- Si(111), with one Cl on each top Si atom, after replacing 2.6 Cl per nm² by F, 1.15 nm² cell: rev-vdW-DF2//r2SCAN+rVV10 (remark: r2SCAN+rVV10 missed its lab check on level shifts) vacuum potential energy step change from the unmodified surface, relative to the deep-slab potential 0.21 eV
- structurally rearranged fluorine-bearing amorphous HfO2 with 0.8 oxygen atoms per square nanometer each replaced by 2 F, surface area of 1.20 nm² per cell: HSE06//r2SCAN+rVV10 (remark: one patch of a glass that a learned potential made) vacuum potential energy step change from the unmodified surface, relative to the deep-slab potential -0.28 eV
- (101) surface of α-cristobalite SiO2 with 4.9 single silanols per nm², after replacing 2.5 OH per nm² with Cl, surface area of 1.63 nm² per cell: rev-vdW-DF2//r2SCAN+rVV10 vacuum potential energy step change from the unmodified surface, relative to the deep-slab potential 0.36 eV
- initially bare α-Al2O3(0001), after adsorbing 0.7 HCl per nm², 1.37 nm² cell: rev-vdW-DF2//r2SCAN+rVV10 vacuum potential energy step change from the unmodified surface, relative to the deep-slab potential 0.63 eV
- AlN(10-10), with one NH2 on each top Al and one H on each top N, after adsorbing 6.5 HF per nm², surface area of 0.93 nm² per cell: RPBE//r2SCAN+rVV10 vacuum potential energy step change from the unmodified surface, relative to the deep-slab potential 0.01 eV
- hydroxylated wurtzite ZnO(0001) with 5.6 bridging OH per nm², after adsorbing 1.8 HF per nm², surface area of 1.08 nm² per cell: rev-vdW-DF2//r2SCAN+rVV10 (remark: a rebuilt layer, which a real surface needn't reach; the polar slab has an unscreened field) vacuum potential energy step change from the unmodified surface, relative to the deep-slab potential 1.13 eV